Computed values

Formula & Symmetry & Theory & Density of states within about 0.4 eV of the Fermi level [states/eV per atom] & Shear modulus (Hill average) [GPa] & Young's modulus (Hill average) [GPa] & Elastic constant C11 [GPa] & Elastic constant C12 [GPa] & Elastic constant C13 [GPa] \\
\hline
rhombohedral Sc$_{2}$IrNi$_{3}$ & R$\bar{3}$m & r2SCAN & 0.854 & 69.40 & 184.1 & 272.8 & 133.0 & 121.7 \\